First-principles data

Within optB88-vdW, Ca6Au5Cu (space group C2/m) is found to have an average DOS within approximately ±0.4 eV of the Fermi level of 0.648 states/eV per atom.

Si2CSn (space group Ama2) was studied in LDA+SOC, where its average DOS within approximately ±0.4 eV of the Fermi level equals 0.316 states/eV per atom.

A neutral Pd vacancy defect (Vac_Pd) (next to 2 Al, 2 Hf and 8 Pd) in HfPd8Al2 (space group Immm) (33 atoms/cell) was studied in HSE, where its average DOS within approximately ±0.4 eV of the Fermi level equals 0.255 states/eV per atom.

Within GGA-PBEsol, Ca2Mn2CuNiAs4 (space group I212121) is found to have an average DOS within approximately ±0.4 eV of the Fermi level of 0.657 states/eV per atom, a spin polarization near the Fermi level of -30.48 %, a max. atomic spin moment ms of 3.171 Bohr magnetons and an alloy formation enthalpy from the P-4m2 parent compounds Ca2Cu3NiAs4 and Ca2Mn3NiAs4 of -24.26 meV/atom.

Re incorporated on the Ti sublattice (Re_Ti) in rock-salt TiC (site fraction 1/16) was studied in GGA-PBEsol, where its average DOS within approximately ±0.4 eV of the Fermi level equals 0.266 states/eV per atom.

MoPAs (space group C2/m) was studied in r²SCAN-L, where its average DOS within approximately ±0.4 eV of the Fermi level equals 0.321 states/eV per atom.

A neutral Hf-on-Ti antisite in Hf3Ti2Sb3 (space group P63/mcm) (32-atom cell) was studied in HISS, where its average DOS within approximately ±0.4 eV of the Fermi level equals 0.568 states/eV per atom.

Within HSE, a neutral Zr vacancy defect (Vac_Zr) (site 2 of 3) in Zr3CrAl2C2 (space group P3m1) (32 atoms/cell) is found to have an average DOS within approximately ±0.4 eV of the Fermi level of 0.362 states/eV per atom, a spin polarization near the Fermi level of -11.33 %, a total magnetization of the cell of 10.04 Bohr magnetons and a max. atomic spin moment ms of 2.646 Bohr magnetons.

Within optPBE-vdW, neutral Si on the Pt site (Si_Pt) (site 4 of 4) in TiPt4Pd3Si8 (space group Pm) (32 atoms/cell) is found to have an average DOS within approximately ±0.4 eV of the Fermi level of 0.394 states/eV per atom.

Within rVV10, Zr2TiSnTe8 (space group P2/m) is found to have an average DOS within approximately ±0.4 eV of the Fermi level of 0.484 states/eV per atom, an arithmetic mean of the Voigt and Reuss shear moduli of 13.52 GPa, a Hill-averaged Young's modulus of 35.26 GPa and a νH of 0.304.

Within GGA-PBEsol, W substituting for Hf (14-fold site) in Hf4O (space group C2/c) (1 in 24) is found to have an average DOS within approximately ±0.4 eV of the Fermi level of 0.637 states/eV per atom.

A neutral In vacancy (3-fold site) in IrIn3 (space group Cmcm) (24-atom cell) was studied in r²SCAN, where its average DOS within approximately ±0.4 eV of the Fermi level equals 0.407 states/eV per atom.

A neutral Sc vacancy in LaScAl4 (space group C2/m) (36-atom cell) was studied in HSE, where its average DOS within approximately ±0.4 eV of the Fermi level equals 0.437 states/eV per atom.

Within OFR2, neutral Sc on the Mg site (Sc_Mg) in MgSc2Al9 (space group P4/mmm) (48 atoms/cell) is found to have an average DOS within approximately ±0.4 eV of the Fermi level of 0.364 states/eV per atom.

Within GGA-PBEsol, a neutral Ti vacancy defect (Vac_Ti) (site 3 of 3) in HfTi6SiC4 (space group P-6m2) (48 atoms/cell) is found to have an average DOS within approximately ±0.4 eV of the Fermi level of 0.454 states/eV per atom.

A15 Ti3Pt was studied in HSE12, where its average DOS within approximately ±0.4 eV of the Fermi level equals 0.761 states/eV per atom.